First-principles data

Calculations on Ni4Si(1 1 0) [I4/m, #87] (3.8 Å thick) with HSE06 (remark: doubtful: it includes the strain energy of another functional's geometry) yield a γ_surf of 2.42 J/m².